substitutional tungsten (W_Zn) with additional hydrogen near the a-Al2O3/a-InGaZn4O7 heterointerface, 0.0 Å deep in a-Al2O3, measured from interface 1
functional: HSE06
remark: one site in one model; one charge is only metastable; the glass itself may hold the carrier; the passivant doesn't stay bonded at the defect; includes a wider rearrangement of the stack; its depth differs with its charge; this method missed its lab check
(+3/+2) charge transition level above the VBM of amorphous InGaZn4O7: 2.64 eV